Calculated properties

Within N12, In4GaAs5 (#8) is found to have a formation energy of -0.19 eV/atom.
SnInLa2 (#123) was studied in PBEsol, where its density of states within about 0.2 eV of the Fermi level equals 0.775 states/eV per atom, its mean Fermi velocity equals 3.358 10⁵ m/s, its shear modulus (Hill average) equals 28.98 GPa, its Young's modulus (Hill average) equals 73.94 GPa, its elastic constant C11 equals 85.77 GPa and its elastic constant C12 equals 54.58 GPa.
Cu2AgI4 (#111) (-1.2% (001) biaxial strain) was studied in GFN1-xTB (tight binding), where its lowest optical phonon at the zone centre (negative if imaginary) equals 47.89 cm⁻¹.
Within PBEsol+SOC, CdTe5 (#10) (with the lattice vectors of MnTe5) is found to have a density of states within about 0.4 eV of the Fermi level of 0.464 states/eV per atom.
Within revPBE0, CsPS3 (Immm) is found to have a theoretical smallest direct gap of 3.870 eV.
Within vdW-DF-C09, Mg2PbH6 (#123) is found to have a hole mass (harmonic mean over directions) of 0.979 m_e.
Cu2Si (#225) was studied in PBEsol, where its elastic constant C44 equals 47.41 GPa, its Poisson's ratio (Hill average) equals 0.376, its longitudinal speed of sound in a polycrystal equals 5.357 km/s, its transverse speed of sound in a polycrystal equals 2.391 km/s and its elastic Debye temperature equals 336.8 K.
Within evGW0@r²SCAN, Al3InP4 (#115) (pressure: 0.5 GPa) is found to have a theoretical band gap of 2.35 eV.